First-principles data

With r2SCAN+rVV10, we obtain for Co2AlSi2 (P-3m1, No. 164) a cell volume per atom of 12.0 Å³/atom.
Calculations on ScRhPtAu (Pmmm, No. 47) with HSEsol yield a density of states within about 0.2 eV of the Fermi energy of 0.537 states/eV per atom and an average v_F of 4.601 10⁵ m/s.